- gaseous RhCl2⁻, triplet, anion of: rhodium dichloride: PBE0-D3(BJ)//ωB97X-D3(BJ) (remark: the singlet is spin-contaminated, so the true gap is probably about twice this) electronic energy of the singlet relative to the triplet 0.41 eV
- gaseous V(NMe2)2⁺, triplet, cation of: bis(dimethylamido)vanadium: B2GP-PLYP-D3(BJ)//ωB97X-D3(BJ) (remark: the singlet is spin-contaminated, so the true gap is probably about twice this; spin-contaminated) electronic energy of the singlet relative to the triplet 0.49 eV
- gaseous P(CF3), name: (trifluoromethyl)phosphorus: PBE0-D3(BJ)//ωB97X-D3(BJ) (remark: the singlet is spin-contaminated, so the true gap is probably about twice this) electronic energy of the singlet relative to the triplet 0.34 eV
- gaseous Rh(MeCp)2⁻, triplet, anion of: bis(methylcyclopentadienyl)rhodium: ωB97M-V//ωB97X-D3(BJ) (remark: a ground state's spin is unsure) electronic energy of the singlet relative to the triplet 0.18 eV
- gaseous PtF5⁺, triplet, cation of: platinum pentafluoride: ωB97M-V//ωB97X-D3(BJ) (remark: the singlet is spin-contaminated, so the true gap is probably about twice this) electronic energy of the singlet relative to the triplet 0.17 eV
- gaseous ZrBr⁺, triplet, cation of: zirconium monobromide: ωB97M-V//ωB97X-D3(BJ) (remark: the singlet is spin-contaminated, so the true gap is probably about twice this) electronic energy of the singlet relative to the triplet 0.16 eV
- gaseous HfF(NH3)⁻, triplet, anion of: amminefluorohafnium: ωB97M-V//ωB97X-D3(BJ) (remark: the singlet is spin-contaminated, so the true gap is probably about twice this; a ground state's spin is unsure; more diffuse functions might bind the anion more) electronic energy of the singlet relative to the triplet 0.02 eV
- gaseous SbClBr⁻, triplet, anion of: bromochloroantimony: B2GP-PLYP-D3(BJ)//ωB97X-D3(BJ) (remark: a ground state's spin is unsure) electronic energy of the singlet relative to the triplet 0.02 eV
- gaseous Si(nPr)⁻, triplet, anion of: propylsilicon: B2GP-PLYP-D3(BJ)//ωB97X-D3(BJ) (remark: the singlet is spin-contaminated, so the true gap is probably about twice this) electronic energy of the singlet relative to the triplet 0.21 eV
- gaseous MoH2F3⁻, triplet, anion of: trifluorodihydridomolybdenum: r²SCAN-D4//ωB97X-D3(BJ) (remark: the singlet is spin-contaminated, so the true gap may differ much) electronic energy of the singlet relative to the triplet 0.16 eV
- gaseous Rh(chd)⁻, triplet, anion of: (1,3-cyclohexadiene)rhodium: PBE0-D3(BJ)//ωB97X-D3(BJ) (remark: the singlet is spin-contaminated, so the true gap is probably about twice this) electronic energy of the singlet relative to the triplet 0.19 eV
- gaseous NiOI⁻, triplet, anion of: iodooxonickel: B2GP-PLYP-D3(BJ)//ωB97X-D3(BJ) (remark: the singlet is spin-contaminated, so the true gap is probably about twice this) electronic energy of the singlet relative to the triplet 0.32 eV
- gaseous WCp2, name: bis(cyclopentadienyl)tungsten: r²SCAN-D4//ωB97X-D3(BJ) (remark: the singlet is spin-contaminated, so the true gap is probably about twice this) electronic energy of the singlet relative to the triplet 0.16 eV
- gaseous In(AsH3)⁻, triplet, anion of: (arsine)indium: B2GP-PLYP-D3(BJ)//ωB97X-D3(BJ) (remark: the singlet is spin-contaminated, so the true gap is probably about twice this) electronic energy of the singlet relative to the triplet 0.13 eV
- gaseous Ti(NEtMe)⁻, triplet, anion of: (ethylmethylamido)titanium: PBE0-D3(BJ)//ωB97X-D3(BJ) (remark: the singlet is spin-contaminated, so the true gap is probably about twice this) electronic energy of the singlet relative to the triplet 0.45 eV
- gaseous Ge(NMe2)⁻, triplet, anion of: (dimethylamido)germanium: ωB97M-V//ωB97X-D3(BJ) (remark: the singlet is spin-contaminated, so the true gap may differ much; a ground state's spin is unsure) electronic energy of the singlet relative to the triplet 0.12 eV
- gaseous RuH(PF3)⁻, triplet, anion of: hydrido(trifluorophosphine)ruthenium: r²SCAN-D4//ωB97X-D3(BJ) (remark: the singlet is spin-contaminated, so the true gap is probably about twice this; an electronic state is unsure) electronic energy of the singlet relative to the triplet 0.35 eV
- gaseous CrCp2, name: bis(cyclopentadienyl)chromium: B2GP-PLYP-D3(BJ)//ωB97X-D3(BJ) (remark: the singlet is spin-contaminated, so the true gap is probably about twice this) electronic energy of the singlet relative to the triplet 0.51 eV
- gaseous WMe3⁻, triplet, anion of: trimethyltungsten: ωB97M-V//ωB97X-D3(BJ) (remark: the singlet is spin-contaminated, so the true gap is probably about twice this; spin-contaminated) electronic energy of the singlet relative to the triplet 0.41 eV
- gaseous RhClBr⁻, triplet, anion of: bromochlororhodium: B2GP-PLYP-D3(BJ)//ωB97X-D3(BJ) (remark: the singlet is spin-contaminated, so the true gap is probably about twice this) electronic energy of the singlet relative to the triplet 0.47 eV
- gaseous Pd(OH)⁺, triplet, cation of: hydroxopalladium: r²SCAN-D4//ωB97X-D3(BJ) (remark: the singlet is spin-contaminated, so the true gap is probably about twice this) electronic energy of the singlet relative to the triplet 0.21 eV
- gaseous RhMeCl⁺, triplet, cation of: chloro(methyl)rhodium: r²SCAN-D4//ωB97X-D3(BJ) (remark: the singlet is spin-contaminated, so the true gap is probably about twice this) electronic energy of the singlet relative to the triplet 0.28 eV
- gaseous ZrEt⁻, triplet, anion of: ethylzirconium: r²SCAN-D4//ωB97X-D3(BJ) (remark: the singlet is spin-contaminated, so the true gap is probably about twice this) electronic energy of the singlet relative to the triplet 0.20 eV
- gaseous IrBr3, name: iridium tribromide: r²SCAN-D4//ωB97X-D3(BJ) electronic energy of the singlet relative to the triplet 0.31 eV, electronic energy of the quintet relative to the triplet 0.23 eV
- gaseous RhCl, name: rhodium monochloride: ωB97M-V//ωB97X-D3(BJ) (remark: the singlet is spin-contaminated, so the true gap is probably about twice this) electronic energy of the singlet relative to the triplet 0.25 eV
- gaseous Se(CF3)⁺, triplet, cation of: (trifluoromethyl)selenium: r²SCAN-D4//ωB97X-D3(BJ) (remark: the singlet is spin-contaminated, so the true gap is probably about twice this) electronic energy of the singlet relative to the triplet 0.38 eV
- gaseous NbI2⁺, triplet, cation of: niobium diiodide: PBE0-D3(BJ)//ωB97X-D3(BJ) (remark: the singlet is spin-contaminated, so the true gap is probably about twice this) electronic energy of the singlet relative to the triplet 0.35 eV
- gaseous TaMeCl⁺, triplet, cation of: chloro(methyl)tantalum: PBE0-D3(BJ)//ωB97X-D3(BJ) (remark: the singlet is spin-contaminated, so the true gap is probably about twice this) electronic energy of the singlet relative to the triplet 0.19 eV
- gaseous Mo(NtBu)F⁻, triplet, anion of: (tert-butylimido)fluoromolybdenum: r²SCAN-D4//ωB97X-D3(BJ) (remark: the singlet is spin-contaminated, so the true gap is probably about twice this) electronic energy of the singlet relative to the triplet 0.05 eV
- gaseous TaCl(OEt)⁻, triplet, anion of: chloro(ethoxo)tantalum: ωB97M-V//ωB97X-D3(BJ) (remark: the singlet is spin-contaminated, so the true gap is probably about twice this; a ground state's spin is unsure) electronic energy of the singlet relative to the triplet 0.32 eV
- gaseous TaF(NH2)⁺, triplet, cation of: amidofluorotantalum: B2GP-PLYP-D3(BJ)//ωB97X-D3(BJ) (remark: the singlet is spin-contaminated, so the true gap is probably about twice this; a ground state's spin is unsure) electronic energy of the singlet relative to the triplet 0.13 eV
- gaseous PdOBr⁺, triplet, cation of: bromooxopalladium: r²SCAN-D4//ωB97X-D3(BJ) (remark: the singlet is spin-contaminated, so the true gap may differ much; a ground state's spin is unsure) electronic energy of the singlet relative to the triplet 0.27 eV